| formula | system | method | remark | AIM charge of the reacting W atom in the transition structure [e] | AIM charge of the reacting F atom in the transition structure [e] |
|---|---|---|---|---|---|
| low-cristobalite SiO2(101) carrying 4.9 single (Q³) SiOH groups per 100 Å² | reaction O-WF5* + MeOH → O-WF4(OMe)* + HF (co-reactant's ligand exchange; following O-H* + WF6 → O-WF5* + HF; the grafted W is bonded to one O of the surface), 1.63 nm² supercell | r2SCAN+rVV10 | charges from the smooth valence density | 3.33 | -0.72 |